Formula	Space group	Case	Theory	Remark	Result
transition state of the gas-phase reaction Zr(N(CH3)2)4 + cyclo[OSiH2OSiH2] → Zr(OSiH2OSiH2N(CH3)2)(N(CH3)2)3	-	singlet path, step 2 of 2; second reactant: a molecular model of a siloxane ring of two Si; surface modeled: silica	ωB97X-D3(BJ)	-	zirconium–nitrogen distance for the bond that the reaction cleaves 2.32 angstrom; Mayer bond order (MBO) of the Zr–N bond cleaved during the reaction 0.36; silicon–oxygen distance for the bond that the reaction cleaves 1.92 angstrom; Mayer bond order (MBO) of the Si–O bond cleaved during the reaction 0.57; distance between the Zr and O atoms that become bonded in the reaction 2.19 angstrom; Zr-O Mayer bond order (bond formed by the reaction) 0.33
single fluorine atom substituted into the molybdenum lattice 0.7 Å beneath the (111) face	-	fluorine relaxes away from the ideal site	r2SCAN+rVV10 on rescaled rev-vdW-DF2 geometries	the same calculation in rev-vdW-DF2 missed its lab check on pure metals	energy to replace one molybdenum atom with fluorine, referred to gaseous HF less half a molecule of H2 and to solid molybdenum -0.24 eV; segregation energy relative to the equivalent site 5.2 Å below the surface (negative if this site is favored) -4.09 eV
α-cristobalite SiO2(101) with 4.9 Q³ silanols/nm²	-	Si atom (in Cl2Si; bonded to 2 Cl, and to O of the surface) of the adsorbed product of the step O-Si(nPr)Cl2* + H → O-SiCl2* + C3H8 (earlier: Si(nPr)Cl3 binds at O-H and loses Cl as HCl), surface coverage 0.61 nm⁻²	HSE06 ΔSCF on r2SCAN+rVV10 geometries	not checked against measurements; the product may have lower forms	core-level Si 2p3/2 binding-energy shift (relative to Si bonded to C and 3 Cl in gaseous Si(nPr)Cl3) 0.02 eV
cubic Cu	Fm-3m, cubic	Ag_Cu at the (111) extrinsic stacking fault	PBEsol on r2SCAN geometries	not checked against measurements	segregation energy at the site closest to the fault plane (negative = bound) -0.007 eV; ΔE_seg (most favorable site near the fault, negative = segregation favored) -0.010 eV
sublimation 1/6 Al6(C3H7N)6H6(s) → AlC3H8N(g) (C3H7N has SMILES CC(C)[N-2])	-	molecular solid, P-1, 4 f.u. per primitive cell	rev-vdW-DF2	this method missed its lab check on differences between like compounds; this functional's sublimation energies depend on the pseudopotentials	electronic sublimation energy (no vibrational corrections) 546.4 kJ/mol; ΔH_sub(298 K) estimated as ΔE_static − 2RT 541.4 kJ/mol
amorphous InGaZnO4 of low density (4.75 g/cm³)	-	O atom (bonded to 2 In and 2 Zn at 1.90 to 2.20 Å), defect-free, quenched sample 3	LAK on r2SCAN geometries	such values missed their lab check; a learned potential made the glass	¹⁷O QCC (C_Q) 1.53 MHz
a 4-atom Ru cluster on Co(0001)	-	lowest heaped or upright form	RPBE	its magnetic state differs between methods	d_min(Ru-Ru) in the cluster 2.38 angstrom; shortest adsorbate–Co(surface) distance 2.38 angstrom; cluster charge by Bader (QTAIM) partitioning -0.21 e; net spin magnetisation of the cluster by Hirshfeld partitioning 2.0 μB; adhesion energy relative to the free cluster frozen in its supported geometry (positive = bound) 7.93 eV
bare Ru(0001)	-	tetrakis(dimethylamido)hafnium adsorbed on a full inhibitor layer of butanal (bound by butanal → C4H7O* + ½ H2; 3.8 per nm²), less one molecule per cell,, 1.57 nm² cell	transition-state theory on optB88-vdW//r2SCAN+rVV10	not checked against measurements; with estimated vibrations	log10[k_des,mol (s⁻¹)] at 150 °C 12.0
the gas-phase dissociative electron attachment e⁻ + HfEtCl → HfEt + Cl⁻	-	-	PBE0-D3(BJ)//ωB97X-D3(BJ)	not checked against measurements; the spin-orbit correction may lower a closed shell slightly too much	Eth (thermochemical, 0 K) 1.68 eV
a-HfO2 (6.7 OH/nm²)	-	O atom (bonded to H and C, and to Hf of the surface; donating an H bond to O) of intact adsorbed hexafluoroacetylacetone (enol), surface coverage 0.84 nm⁻²	PBEsol ΔSCF on r2SCAN+rVV10 geometries	its lab check passed, but had no case like this; one small patch, and a learned potential made the glass; at best metastable, as a reacted form is lower; a bond of the surface opens	O 1s core-electron binding energy (CEBE) from the adsorbate-free substrate's vacuum level on a scale anchored to one measured line 538.05 eV; EB(O 1s) − EB(substrate O 1s) 3.54 eV
Ga2O3(010) (β phase, bare surface)	-	reaction Ga(CH3COO)3* + 3 H* (on O) → Ga vacancy holding 3 H + Ga(CH3COO)3(g) at a top Ga atom (originally bonded to 3 O), periodic surface cell, 1.37 nm² in area	rev-vdW-DF2//r2SCAN+rVV10	not checked against measurements; a state may be metastable; the surface is metastable, as it has a lower form	energy to desorb the etch product 4.30 eV
4H-SiC:In (P63mc, [In] = 1.0×10²¹ cm⁻³, 2.08% of C sites)	-	dopants: neutral and periodic, site: hexagonal, neighbors: 4 Si, lattice: undoped r2SCAN, site symmetry: 3m, SOC: off	LAK on r2SCAN geometries	not checked against measurements; another form is close in energy, and other methods may prefer it	In contribution to the conduction band minimum 3.6 %; CBM spin splitting (minority − majority) 0.016 eV
gaseous GeHF2Cl	-	name: chlorodifluorogermane	CCSD(T)//ωB97X-D3(BJ)	-	IE_v 12.74 eV
Al in place of Hf paired with a vacancy of O at the 180° domain wall on (010) in polar orthorhombic (Pca21) HfO2	-	with the tetragonal pattern kept and the polar layers in register, charge +1, defect at (0, 0, 0) and (-0.25, -0.25, -0.25) of the non-polar parent's cell, 3-fold O site, one defect per 53 Å² of wall, wall moving with oxygen staying in its cation tetrahedron	HSE06 on r2SCAN+rVV10 geometries	not checked against measurements; the defect partly reverses its neighbours; the wall slides freely from some places; only estimated from the clean wall's barrier; uncorrected for its images' field, which can attract the wall	ΔE_barrier for the DW to pass the defect, overall, easier direction 1.116 eV; Ea for domain-wall motion past the defect (overall, hard direction) 1.722 eV
gas-phase reaction SeH(NEt2) → Se + HNEt2	-	-	PBE0-D3(BJ)	not checked against measurements; the products need a change of spin	one-step activation enthalpy at 298 K 130.9 kJ/mol; one-step entropy change on activation at 298 K and 1 bar 0 J/(mol K)
ferroelectric LiNbO3	-	Ti substitutional on Li (Ti_Li)	HSE06	this method missed its lab check on levels	emission bandwidth at 300 K for hole capture by a center of charge +2 0.74 eV
a-In-Zn-O (cation ratio In:Zn = 1:2)	-	O atom (bonded to 2 In and 2 Zn; 2.78 Å from the defect) at an O vacancy holding two H (charge +2; as one H on metal and a hydroxyl; the missing O was bonded to 2 In and 2 Zn; nearest metals Zn at 1.9 Å, In at 2.0 Å, In at 2.3 Å, Zn at 3.0 Å and Zn at 3.5 Å)	r²SCAN	such values missed their lab check; a learned potential made the glass; the sign means little, as η is near 1	¹⁷O QCC (C_Q) 1.66 MHz; asymmetry parameter η of the electric field gradient tensor 0.96
Cu atom inserted into amorphous SiBCN containing 8% H	-	defect charge +1, ensemble average over cells	r²SCAN	the glass is a bond-switching model	Bader charge on the copper (Cu) atom at the migration transition state 0.63 e; M_tot at the migration TS 0 μB; nearest-neighbor distance of Cu at the transition state of migration 2.02 angstrom; host strain energy at the saddle point of the hop -0.22 eV
C15 ZrMo2	Fd-3m	r2SCAN structure	HSE06 + Boltzmann transport with a constant mean free path	not checked against measurements	transverse ordinary magnetoresistance Δρ/ρ0 (three-axis mean, B × mean free path = 100 T·nm) 0.54 %; transverse ordinary magnetoresistance Δρ/ρ0 (three-axis mean, B × mean free path = 1000 T·nm) 24 %; longitudinal orbital magnetoresistance Δρ/ρ at Bℓ = 100 T nm, averaged over three axes 0.12 %; longitudinal orbital magnetoresistance Δρ/ρ at Bℓ = 1000 T nm, averaged over three axes 4.2 %
cubic AlAs	-	W interstitial (W_i)	DD-RSH-CAM	-	closest tungsten–aluminum distance, charge state +3 2.69 angstrom; closest tungsten–aluminum distance, charge state +2 2.56 angstrom; closest tungsten–aluminum distance, charge state +1 2.54 angstrom; closest tungsten–aluminum distance, charge state 0 2.53 angstrom
D022 Al3V	I4/mmm, tetragonal	D0_22 structure, (101) single crystal, in-plane transport perpendicular to [010], fully diffuse surface scattering (p = 0)	r2SCAN + a Boltzmann size-effect model	not checked against measurements; its bulk resistivity comes from a calculation that missed its lab check	film resistivity ρ at t = 5 nm, T = 295 K 104 uOhm cm; film resistivity ρ at t = 10 nm, T = 295 K 72.5 uOhm cm; film resistivity ρ at t = 20 nm, T = 295 K 53.5 uOhm cm
SiCl2F2 on Co/Si-terminated CoSi(100)	-	-	rev-vdW-DF2	an adsorbed state has a lower form, perhaps behind a barrier	shortest Cl–Co bond length between adsorbate and surface 2.46 angstrom; intra-adsorbate F–Si bond length 1.58 angstrom; longest intra-adsorbate Si-Cl bond length 2.05 angstrom
the gas-phase dissociative electron attachment e⁻ + BMe2(SiCl3) → BMe2⁻ + SiCl3	-	-	r2SCAN-D4//ωB97X-D3(BJ)	not checked against measurements	Eth (thermochemical, 0 K) 3.66 eV
amorphous In-Ga-Zn oxide (In:Ga:Zn = 3:1:1)	-	In atom (bonded to 6 O at 2.09 to 2.36 Å), defect-free, quenched sample 4	LAK on r2SCAN geometries	such values missed their lab check, which had only other elements; a learned potential made the glass	indium-115 quadrupolar coupling C_Q -258 MHz
Pca2₁ Hf0.75Zr0.25O2 with 3.12% Sr on cation sites, compensated by vacancies on 1.56% of O sites	-	relaxed lattice parameters and positions (zero stress), one Hf23Zr8SrO63 SQS, no configurational averaging	r2SCAN+rVV10	-	mean BEC of Sr 2.65 e; mean BEC of Hf 5.21 e; mean BEC of Zr 5.25 e; mean BEC of O -2.61 e
hydroxylated monoclinic ZrO2(-111), with 4.5 bridging OH per nm²	-	Si atom (in C3H7Cl2Si; bonded to C and 2 Cl, and to 2 O of the surface) of reacted Si(nPr)Cl3 (split into C3H7Cl2Si (on O and Zr) and Cl (on Zr)), coverage 0.75 per nm²	r2SCAN ΔSCF on r2SCAN+rVV10 geometries	its lab check passed, but had no case like this; other products may be lower	Si 2p3/2 core-electron binding energy (CEBE) from the adsorbate-free substrate's vacuum level on a scale anchored to one measured line 107.27 eV
dissociative electron capture by gaseous RhHF2 to give RhHF + F⁻	-	-	ωB97M-V//ωB97X-D3(BJ)	not checked against measurements	Eth (thermochemical, 0 K) 0.50 eV
abstraction reaction MoOCl3 + H → MoOCl2 + HCl in the gas phase	-	-	transition-state theory with Eckart tunneling on ωB97M-V//ωB97X-D3(BJ)	not checked against measurements	log10 rate constant (cm3 molecule-1 s-1, 100 °C, high-P limit) -14.1; log10 rate constant (cm3 molecule-1 s-1, 200 °C, high-P limit) -13.4; log10 rate constant (cm3 molecule-1 s-1, 300 °C, high-P limit) -12.9; log10 rate constant (cm3 molecule-1 s-1, 400 °C, high-P limit) -12.5
gas-phase abstraction pathway from Al(CH3)2Cl + OH to Al(CH2)(CH3)Cl + H2O	-	-	r2SCAN-D4//ωB97X-D3(BJ)	-	H(products) − H(reactants) at 298 K -81.5 kJ/mol
cubic Al3Sc	Pm-3m, cubic	Cu substituting for Al at the (111) antiphase boundary, displacement vector 1/2[1-10], relative to its bulk site	r2SCAN (VASP)	not checked against measurements	relative energy of the site adjacent to 8 Al and 4 Sc atoms at a distance of 1.1 Å from the middle of the fault 0.260 eV; relative energy of the site adjacent to 9 Al and 3 Sc atoms at a distance of 1.1 Å from the middle of the fault 0.135 eV; relative energy of the site adjacent to 4 Sc and 8 Al atoms at a distance of 3.5 Å from the middle of the fault 0.187 eV; relative energy of the site adjacent to 4 Sc and 8 Al atoms at a distance of 10.6 Å from the middle of the fault -0.001 eV
β-SiC	-	Be substitutional on Si (Be_Si), charge state -2	HSE06	-	on-site IFC of Be (isotropic) 10.9 eV/Å²
Al + Pt system (two neutral atoms in free space)	-	lowest state identified, spin-unrestricted SCF	scalar-relativistic LDA	unlike r2SCAN's	2M_S at R = 0.5 Å 1; 2M_S at R = 1 Å 1